Computed values

formula	symmetry	functional	result
Cs4MgCdPb2	C2/m, no. 12	r2SCAN shifted to the HSE06 gap	refractive index in the long-wavelength limit 3.37; ε_inf 11.3; refractive index at 589 nm 3.00; Δn(λ → ∞) 0.777; optical birefringence at 589 nm 1.340; threshold energy for direct absorption of 1 per micrometer 0.91 eV
Y5PtZn4	P4/mmm, no. 123	r²SCAN	volume per atom 22.3 Å³ per atom
Cu2FeGeS4	I-4, no. 82	r²SCAN	compression modulus 81 GPa
Na4Sn2Si3O12	R-3c, no. 167	r²SCAN	effective mass of holes in the a–b plane 1.6 m0; c-axis hole mass mh,c 6.7 m0
Hf4SnC2S	P-6m2, no. 187	r²SCAN	magnitude of the S quadrupole coupling constant 5.59 MHz; highest NQR transition frequency for S 2.79 MHz
Y3RhC4	Immm, no. 71	r²SCAN	mean Bader charge on yttrium atoms 1.75 e; mean Bader charge on rhodium atoms -0.34 e; mean Bader charge on carbon atoms -1.22 e
GeS	Pmma	r2SCAN+rVV10	DOS at the Fermi level 0.008 per eV per atom
MgMn2O4	Imma, no. 74	HSE	computed Eg^dir 1.94 eV
V12CoSi3	Pmmm	r²SCAN	ε′(633 nm) -6.5; Im(ε) at 633 nm 32
Ag4Au3In	C2/m, no. 12	r²SCAN	ρλ product along the least favorable axis 12.6 ×10⁻¹⁶ Ω m²
Ti2FeNiPd2Al2	P-4m2, no. 115	r²SCAN	electric field gradient (EFG) Vzz at aluminum nuclei -0.29 ×10²¹ V/m²; η of the EFG at Al 0.82; magnitude of the Al quadrupole coupling constant 1.03 MHz; highest NQR transition frequency for Al 0.281 MHz
FeNiPd6	P4/mmm	r²SCAN	ε′(633 nm) -18; Im(ε) at 633 nm 22
HfNCl	R-3m	r2SCAN+rVV10	electron effective mass 0.89 m0
Sr3TcN3	R-3, no. 148	r²SCAN	magnitude of the Tc quadrupole coupling constant 9.32 MHz; highest NQR transition frequency for Tc 1.55 MHz; electric field gradient (EFG) Vzz at nitrogen nuclei -1.40 ×10²¹ V/m²; η of the EFG at N 0.31; magnitude of the N quadrupole coupling constant 0.694 MHz; highest NQR transition frequency for N 0.574 MHz
CaMg6MnO8	P4/mmm, no. 123	r2SCAN+U	mean Ca Bader volume 9.6 Å³; mean Mg Bader volume 4.8 Å³; mean Mn Bader volume 9.0 Å³; mean O Bader volume 14.6 Å³
Cs4Sr3Br10	I4/mmm, no. 139	r2SCAN+rVV10	Pugh's ratio B/G 2.26; longitudinal sound velocity vL 2.76 km/s; transverse speed of sound 1.45 km/s; average sound speed v_avg 1.62 km/s; θ_Debye 139 K; minimum lattice thermal conductivity 0.26 W/(m·K)
MgRuTaO6	P42nm, no. 102	r²SCAN	electron effective mass 3.30 m0
BaMgS2	Pnma, no. 62	r2SCAN+rVV10	bulk modulus −V(∂P/∂V) 46.2 GPa
NiPdCuZn	F-43m, no. 216	r²SCAN	shear modulus 54.4 GPa; Young modulus 148 GPa; Poisson's coefficient ν 0.36; D_calc 9.82 g/cc; bulk modulus −V(∂P/∂V) 175 GPa; universal anisotropy factor AU 3.3
Ag3Ru(NH3)6(CN)6·2H2O	P-1, no. 2	r2SCAN+rVV10	magnitude of the O quadrupole coupling constant 8.65 MHz; highest NQR transition frequency for O 2.35 MHz
Ba2SrCu2HgO6	P4/mmm, no. 123	r²SCAN	electron density-of-states effective mass 2.0 m0; electron effective density of states (Nc) at 300 K 7.3e+19 per cm³; energy of the next same-spin conduction band above the lowest conduction band 0.00 eV; hole mass 0.49 m0; hole DOS mass mdh 2.7 m0; effective valence band density of states (300 K) 1.1e+20 per cm³
CsLiFe2I8	P-3	r2SCAN+U+rVV10 shifted to the HSE06 gap	computed absorption onset energy minus bandgap 0.11 eV; threshold energy for direct absorption of 10 per micrometer 2.47 eV; direct absorption coefficient at 589 nm 0.00 per μm; ideal solar cell efficiency η (thickness L = 0.5 μm, direct absorption) 15.1 %
Ca2AlSn2	C2/m, no. 12	r²SCAN	Fermi-level DOS including spin-orbit effects 0.29 per eV per atom
Pb2LaAgS4	Cmcm, no. 63	r2SCAN+rVV10	number of electrons in occupied 4d states per Ag atom 9.8; occupied Ag 4d band center relative to the valence band maximum -3.93 eV; number of electrons in occupied 6s states per Pb atom 1.9; occupied Pb 6s band center relative to the valence band maximum -7.05 eV; number of electrons in occupied 6p states per Pb atom 1.5; number of electrons in occupied 5d states per La atom 1.7